{"compound": "tantalum heminitride (Ta2N)", "space_group": "P-31m, no. 162", "system": "interstitial W (W_{i}) diffusion", "method": "r2SCAN meta-GGA", "Bader charge of W in the lowest-energy configuration [e]": -0.71, "local magnetic moment on W in the most stable configuration [Bohr magnetons]": 0.0, "defect relaxation volume in the ground state [Å³]": 22.6, "shortest W-N distance in the lowest-energy state [Å]": 2.30, "shortest W-Ta distance in the lowest-energy state [Å]": 2.38}
{"compound": "bilayer-stepped 4H-SiC(000-1):H surface", "system": "reaction CH3(g) + H* → CH4(g) (abstraction by a radical) at a surface Si atom at a step's edge, lateral cell area of 2.62 nm²", "method": "r2SCAN+rVV10", "d(C–H) at the TS (bond formed) [Å]": 1.65, "transition-state interatomic distance of the Si–H bond broken in the reaction [Å]": 1.62, "ν_i(TS), lower bound [cm⁻¹]": 818}
{"compound": "cobalt disilicide (CoSi2)", "space_group": "Fm-3m, no. 225", "system": "self-supporting film (orientation (111), thickness 1.84 nm), 18 atomic layers, Si termination top and bottom, bulk-truncated d_12(Si–Co) = 0.77 Å, ordered O adatoms (8.2 nm⁻²) on the top face only, 300 K, I ∥ [10-1], site-projected within atomic spheres", "method": "r2SCAN meta-GGA", "fraction of the ballistic conductance carried by layer 12 from the top (Si) [%]": 1.7, "fraction of the ballistic conductance carried by layer 13 from the top (Si) [%]": 1.7, "fraction of the ballistic conductance carried by layer 14 from the top (Co) [%]": 12.5, "fraction of the ballistic conductance carried by layer 15 from the top (Si) [%]": 1.7, "fraction of the ballistic conductance carried by layer 16 from the top (Si) [%]": 2.1, "fraction of the ballistic conductance carried by layer 17 from the top (Co) [%]": 15.9}
{"compound": "amorphous In-Ga oxide (In:Ga = 2:1)", "system": "O atom (bonded to 2 In and 1 Ga; 2.90 Å from the defect) at an O vacancy holding one H (charge +1; as H on metal; the missing O was bonded to 2 In and 1 Ga; nearest metals In at 1.9 Å, In at 2.1 Å, Ga at 2.6 Å, Ga at 3.1 Å and Ga at 3.3 Å)", "method": "r2SCAN meta-GGA", "remark": "such values missed their lab check; a learned potential made the glass", "C_Q(¹⁷O) [MHz]": 5.23, "asymmetry parameter η of the electric field gradient tensor": 0.20}